Calculated properties

compound  space group  case  method  VBM depth below vacuum [eV]
strontium tungstate (010)  Cmc21  14.5 Å thick film  r2SCAN  6.87
Ga2SSe  Pmn21  two-dimensional (2D) nanosheet, 2 ML  LDA  5.89